Calculated properties

Task: estimate the DFT (r2SCAN) result for Au3Sb (Pm-3m).
Answer: gold electric field gradient (V_zz) -5.90 ×10²¹ V/m², electric field gradient asymmetry η at the gold nucleus 0.00, magnitude of the Au quadrupole coupling constant 78.0 MHz and highest pure quadrupole resonance frequency of gold 39.0 MHz

Q: What does DFT (r2SCAN) give for ZrTiCuAu (P4mm, #99)?
A: The gold electric field gradient (V_zz) is -16.5 ×10²¹ V/m², the electric field gradient asymmetry η at the gold nucleus is 0.00, the magnitude of the Au quadrupole coupling constant is 218 MHz and the highest pure quadrupole resonance frequency of gold is 109 MHz.

Q: What does DFT (r2SCAN) give for Ca4NiPt (C2/c)?
A: The platinum electric field gradient (V_zz) is 9.72 ×10²¹ V/m² and the electric field gradient asymmetry η at the platinum nucleus is 0.55.

Task: estimate the DFT (r2SCAN) result for Mg6IrZn5 (P2/m, #10).
Answer: iridium electric field gradient (V_zz) -7.04 ×10²¹ V/m², electric field gradient asymmetry η at the iridium nucleus 0.50, magnitude of the Ir quadrupole coupling constant 139 MHz and highest pure quadrupole resonance frequency of iridium 72.3 MHz

Task: estimate the DFT (r2SCAN) result for AgAuAl (Cmcm).
Answer: gold electric field gradient (V_zz) 6.93 ×10²¹ V/m², electric field gradient asymmetry η at the gold nucleus 0.62, magnitude of the Au quadrupole coupling constant 91.6 MHz and highest pure quadrupole resonance frequency of gold 48.6 MHz

Q: What does DFT (r2SCAN) give for MgPt4In3 (I4/mmm)?
A: The platinum electric field gradient (V_zz) is -12.6 ×10²¹ V/m² and the electric field gradient asymmetry η at the platinum nucleus is 0.04.

Task: estimate the DFT (r2SCAN) result for PtCuAg (I4mm, #107).
Answer: platinum electric field gradient (V_zz) 6.09 ×10²¹ V/m² and electric field gradient asymmetry η at the platinum nucleus 0.00

Q: What does r2SCAN+U+rVV10 give for KHgCrCl6 (P-31c)?
A: The mercury electric field gradient (V_zz) is 6.29 ×10²¹ V/m² and the electric field gradient asymmetry η at the mercury nucleus is 0.01.

Q: What does DFT (r2SCAN) give for Y4IrAl (F-43m, #216)?
A: The iridium electric field gradient (V_zz) is 28.0 ×10²¹ V/m², the electric field gradient asymmetry η at the iridium nucleus is 0.00, the magnitude of the Ir quadrupole coupling constant is 552 MHz and the highest pure quadrupole resonance frequency of iridium is 276 MHz.

Task: estimate the DFT (r2SCAN) result for CaIr2Al5 (Immm, #71).
Answer: iridium electric field gradient (V_zz) 16.8 ×10²¹ V/m² and electric field gradient asymmetry η at the iridium nucleus 0.29

Q: What does DFT (r2SCAN) give for Pd9Pt2Zn (P4/mmm, #123)?
A: The platinum electric field gradient (V_zz) is -1.78 ×10²¹ V/m² and the electric field gradient asymmetry η at the platinum nucleus is 0.00.

Task: estimate the DFT (r2SCAN) result for Ti3Nb3Au (P-1, #2).
Answer: gold electric field gradient (V_zz) 11.0 ×10²¹ V/m², electric field gradient asymmetry η at the gold nucleus 0.27, magnitude of the Au quadrupole coupling constant 145 MHz and highest pure quadrupole resonance frequency of gold 73.5 MHz

Q: What does r2SCAN+rVV10 give for Na3PtSb2 (Immm, #71)?
A: The platinum electric field gradient (V_zz) is -22.7 ×10²¹ V/m² and the electric field gradient asymmetry η at the platinum nucleus is 0.48.

Q: What does DFT (r2SCAN) give for Y3Ir4Ge13 (Pm-3n, #223)?
A: The iridium electric field gradient (V_zz) is 5.92 ×10²¹ V/m², the electric field gradient asymmetry η at the iridium nucleus is 0.00, the magnitude of the Ir quadrupole coupling constant is 117 MHz and the highest pure quadrupole resonance frequency of iridium is 58.4 MHz.

Task: estimate the r2SCAN+rVV10 result for NiPtBi4 (P2/m, #10).
Answer: platinum electric field gradient (V_zz) -6.12 ×10²¹ V/m² and electric field gradient asymmetry η at the platinum nucleus 0.51

Task: estimate the r2SCAN+rVV10 result for HgCd5Cl12 (C2/m, #12).
Answer: mercury electric field gradient (V_zz) 4.28 ×10²¹ V/m², electric field gradient asymmetry η at the mercury nucleus 0.02, magnitude of the Hg quadrupole coupling constant 40.1 MHz and highest pure quadrupole resonance frequency of mercury 20.0 MHz

Q: What does DFT (r2SCAN) give for NbFeRhPt (Pmmm, #47)?
A: The platinum electric field gradient (V_zz) is 6.29 ×10²¹ V/m² and the electric field gradient asymmetry η at the platinum nucleus is 0.21.

Task: estimate the r2SCAN+rVV10 result for IrHBr4 (C2/c).
Answer: iridium electric field gradient (V_zz) 4.72 ×10²¹ V/m², electric field gradient asymmetry η at the iridium nucleus 0.16, magnitude of the Ir quadrupole coupling constant 93.2 MHz and highest pure quadrupole resonance frequency of iridium 46.8 MHz

Q: What does r2SCAN+rVV10 give for Cs2Hg2SnCl4 (I4/mmm, #139)?
A: The mercury electric field gradient (V_zz) is -37.9 ×10²¹ V/m² and the electric field gradient asymmetry η at the mercury nucleus is 0.00.

Q: What does DFT (r2SCAN) give for La3Mg3Pd2Au (P-62m, #189)?
A: The gold electric field gradient (V_zz) is 3.91 ×10²¹ V/m², the electric field gradient asymmetry η at the gold nucleus is 0.00, the magnitude of the Au quadrupole coupling constant is 51.7 MHz and the highest pure quadrupole resonance frequency of gold is 25.8 MHz.

Q: What does DFT (r2SCAN) give for MgWPt6 (Fm-3m, #225)?
A: The platinum electric field gradient (V_zz) is -7.60 ×10²¹ V/m² and the electric field gradient asymmetry η at the platinum nucleus is 0.40.

Task: estimate the DFT (r2SCAN) result for BaCaAu2 (P63/mmc, #194).
Answer: gold electric field gradient (V_zz) 5.99 ×10²¹ V/m², electric field gradient asymmetry η at the gold nucleus 0.00, magnitude of the Au quadrupole coupling constant 79.3 MHz and highest pure quadrupole resonance frequency of gold 39.6 MHz

Q: What does DFT (r2SCAN) give for Ti5Nb2Pt (I4/mmm, #139)?
A: The platinum electric field gradient (V_zz) is 1.92 ×10²¹ V/m² and the electric field gradient asymmetry η at the platinum nucleus is 0.00.

Task: estimate the DFT (r2SCAN) result for LaTiIr (P4/nmm, #129).
Answer: lanthanum electric field gradient (V_zz) 2.23 ×10²¹ V/m², magnitude of the La quadrupole coupling constant 11.1 MHz and highest pure quadrupole resonance frequency of lanthanum 2.38 MHz